Simulation summary

In the lab, unstrained MnTe (NiAs type, P63/mmc) shows an ordered moment of 5 μB (for Mn). Calculations on MnTe (manganese telluride) in Cmcm, No. 63 (+1.2% [010] uniaxial strain) with DFT (PBE) yield a mean density of states in a window of roughly ±0.4 eV centred on EF of 0.538 states/eV per atom and a maximum atom-resolved spin moment of 4.152 μB.